GGA-PBEsol gives Zn at the Cu position (site 3 of 6) in AgCu2 (Cm) (1/24 substitution) a substitutional energy of -0.4 eV. HSE predicts that Hf at the Ta position (site 2 of 2) in SrTa4O11 (P6_322) (1/8 substitution) (remark: doubtful) has a substitutional energy of 1.2 eV. vdW-DF predicts that Li at the Cu position in AgCuIn4 (Fmmm) (1/4 substitution) (remark: doubtful: it includes the strain energy of another functional's geometry) has a substitutional energy of -0.8 eV. rVV10 gives O at the F position (site 4 of 6) in BaBi2F12 (P-1) (1/24 substitution) a substitutional energy of 3.1 eV.